Calculated properties

Calculations on Sn5S2SeTe2 in C2/m with PET-OMat-S (machine-learned potential) yield a formation energy of -0.35 eV per atom. Calculations on Co₃Fe₂In in C2/m, monoclinic with PET-OMat-S (machine-learned potential) yield a formation energy of 0.11 eV per atom. Calculations on KLuO₂ in P6₃/mmc, hexagonal with rSCAN (remark: doubtful: it includes the strain energy of another functional's geometry) yield a formation energy of -3.01 eV per atom. Calculations on CuPt in C2/m, monoclinic with r2SCAN yield a formation energy of -0.15 eV per atom.